{"compound": "C49-TiSi2/Cd2SeTe(110) interface", "method": "r2SCAN meta-GGA", "interface energy [J m⁻²]": 0.82}
{"compound": "scandium arsenide/silicon(001) interface", "method": "r2SCAN meta-GGA", "interface energy [J m⁻²]": 1.32}
{"compound": "titanium silicon carbide/InGaAs2(001) interface", "method": "r2SCAN meta-GGA", "interface energy [J m⁻²]": -0.60}
{"compound": "ZrGe on GaAs(001)", "method": "r2SCAN meta-GGA", "interface energy [J m⁻²]": 0.46}
{"compound": "nickel monosilicide/3C-SiC(001) interface", "method": "r2SCAN meta-GGA", "interface energy [J m⁻²]": 1.90}
{"compound": "HfNi2Ga/SiGe(110) interface", "method": "r2SCAN meta-GGA", "interface energy [J m⁻²]": 0.49}
{"compound": "HfNi2Ga/aluminum nitride (0001) interface", "method": "r2SCAN meta-GGA", "interface energy [J m⁻²]": 1.69}
{"compound": "TaNi3/O-terminated diamond(001) interface", "method": "r2SCAN meta-GGA", "interface energy [J m⁻²]": -2.38}
{"compound": "Lu3Si5/zinc telluride (001) interface", "method": "r2SCAN meta-GGA", "interface energy [J m⁻²]": 0.24}
{"compound": "nickel antimonide/cadmium selenide (000-1) interface", "method": "r2SCAN meta-GGA", "interface energy [J m⁻²]": 0.72}
{"compound": "pentavanadium trisilicide/diamond(111) interface", "method": "r2SCAN meta-GGA", "interface energy [J m⁻²]": 3.52}
{"compound": "YPd3/diamond(110) interface", "method": "r2SCAN meta-GGA", "interface energy [J m⁻²]": 4.06}
{"compound": "titanium monosilicide/3C-SiC(001) interface", "method": "r2SCAN meta-GGA", "interface energy [J m⁻²]": 2.41}
{"compound": "tungsten disilicide/AlGaSb2(110) interface", "method": "r2SCAN meta-GGA", "interface energy [J m⁻²]": 1.82}
{"compound": "scandium trialuminide/c-BN(001) interface", "method": "r2SCAN meta-GGA", "interface energy [J m⁻²]": 2.39}
{"compound": "ZrBi/silicon(110) interface", "method": "r2SCAN meta-GGA", "interface energy [J m⁻²]": 0.11}
{"compound": "Rh2Sb/silicon(110) interface", "method": "r2SCAN meta-GGA", "interface energy [J m⁻²]": -1.09}
{"compound": "barium monosilicide/gallium nitride (10-10) interface", "method": "r2SCAN meta-GGA", "interface energy [J m⁻²]": 1.06}
{"compound": "titanium disilicide/silicon(111) interface, with S segregation", "method": "r2SCAN meta-GGA", "interface energy [J m⁻²]": 1.05}
{"compound": "pentatitanium trisilicide/germanium(110) interface", "method": "r2SCAN meta-GGA", "interface energy [J m⁻²]": 1.14}
{"compound": "Au2Ga/AlGaSb2(001) interface", "method": "r2SCAN meta-GGA", "interface energy [J m⁻²]": 0.31}
{"compound": "α-FeSi2 on AlSb(001)", "method": "r2SCAN meta-GGA", "interface energy [J m⁻²]": 1.29}
{"compound": "V3B2 on diamond(111)", "method": "r2SCAN meta-GGA", "interface energy [J m⁻²]": 4.28}
{"compound": "rhodium germanide/InAlP2(001) interface", "method": "r2SCAN meta-GGA", "interface energy [J m⁻²]": 0.80}